HSE run on Al2Co3Hf in P-3m1, trigonal, zinc atom occupying a cobalt lattice site (Zn_Co) (next to 4 Al and 4 Hf), on 1 of 18 sublattice sites (remark: doubtful: it includes the strain energy of another functional's geometry) finished: energy of substitution = 0.30 eV